Simulation summary

Formula, Theory, Remark, Shortest bond from adsorbate I to surface Hf [Å], Shortest bond from adsorbate Si to surface Si [Å], Longest I-Si bond length within the adsorbate [Å]
"SiI4/HfSi(210) (Si termination, lattice parameters b < c < a)", rev-vdW-DF2, "an adsorbate has partly split; a pose with a barely broken bond is lower; some starts fell apart, so it may be short-lived", 2.83, 2.42, 3.03